We ran r2SCAN+rVV10 on Si-substituted Hf$_{0.25}$Zr$_{0.75}$O$_2$ (monoclinic, P21/c) with a Si cation fraction of 6.25% (stress-free, one quasi-random Zr23Hf7Si2O64 cell) and found that its Z*(Si), mean is 3.88 e, its Z*(Zr), mean is 5.24 e, its Z*(Hf), mean is 5.23 e and its Z*(O), mean is -2.58 e.